compound	system	functional	remark	change in energy of the proposed path's highest point on going from the clean to the covered surface, both measured from the gas [eV]
dissociation of adsorbed N2O into adsorbed N2 and O on Ir(111) at an EtCp precoverage of 1.9 nm⁻²	supercell area of 1.61 nm²	RPBE//rev-vdW-DF2	no saddle was found on the path; the clean surface's cell may differ in width	0.04